DFT results

r2SCAN+rVV10 predicts that C18H12N4 (P-1) (-1.5% biaxial strain in the (001) plane) has an effective mass of electrons of 1.60 m0. r2SCAN+rVV10 gives MgZrCoIn (F-43m) (on the lattice of MgZrIrIn) an effective mass of electrons of 1.39 m0. r2SCAN+D3(BJ) predicts that S2Se4Sn3 (P3m1) has an effective mass of electrons of 0.37 m0. r2SCAN+D3(BJ) predicts that CH3N3O2S (P-1) (+3% uniaxial strain along [001]) (remark: doubtful) has an effective mass of electrons of 5.20 m0. WC gives silicon (Si) (C2/m) (+3.6% biaxial strain in the (010) plane) (remark: doubtful) an effective mass of electrons of 0.26 m0. As measured, unstrained Si (phase not stated) has an electron mass of 0.19 m_e (smallest effective mass). r2SCAN predicts that CdGa4S7 (C2/c) has an effective mass of electrons of 0.20 m0. PBEsol predicts that Al2CaIn2SrTe8 (P422) has an effective mass of electrons of 0.20 m0. HSE06 predicts that ordered Al1.5Ga0.5Se3 (Cm) (remark: doubtful) has an effective mass of electrons of 0.40 m0. HSE06 gives Au2CdSnS4 (I-42m) an effective mass of electrons of 0.06 m0. r2SCAN predicts that B6NP5 (Pmm2) (+1.5% biaxial strain in the (001) plane) has an effective mass of electrons of 0.36 m0. r2SCAN+rVV10 predicts that C12H28NiP2Se4 (P2_1/c) (at 1.5 GPa) has an effective mass of electrons of 2.35 m0. HSE06 predicts that CsAgAu2Se2 (C2/m) has an effective mass of electrons of 0.39 m0. HSE06 gives Ba2YInAg2S2Se4 (C2/m) (-0.75% uniaxial strain along [100]) an effective mass of electrons of 0.24 m0. MS0 predicts that Cu2GeO4Sr (P3_221) has an effective mass of electrons of 0.56 m0. SCAN gives Kr (P63/mmc) an effective mass of electrons of 0.53 m0. As measured, Kr (solid, Fm-3m) has an electron mass of 0.5 m_e (from Wannier series of methyl iodide impurity, impurity absorption spectra). mBJ gives Al5AsP2Sb2 (Imm2) an effective mass of electrons of 0.31 m0. MS2 predicts that AgAlBr3H (P1) has an effective mass of electrons of 1.24 m0. HSE06 gives fergusonite lutetium niobate (C2/c) (on the lattice of DyNbO4) (remark: doubtful) an effective mass of electrons of 1.32 m0. r2SCAN gives Al4As2GaInP4 (Cm) (+1.5% uniaxial strain along [001]) an effective mass of electrons of 0.34 m0. BEEF-vdW predicts that Ag2CuO4P (P1) has an effective mass of electrons of 0.91 m0. PBEsol gives CdF8H4Sr (F222) an effective mass of electrons of 0.61 m0. HSE06 predicts that orthorhombic tridymite (silica) (C222_1) has an effective mass of electrons of 0.56 m0. When SiO2 (amorphous) is measured, the electron mass is 0.5 m_e (film, tunnelling effective mass, thermally grown thin oxide, Fowler-Nordheim tunnelling). r2SCAN+D3(BJ) predicts that carbon tetrafluoride phase II (at 4 GPa) has an effective mass of electrons of 0.65 m0. LDA gives alpha-nitrogen (Pa-3) (at 1 GPa) an effective mass of electrons of 1.19 m0.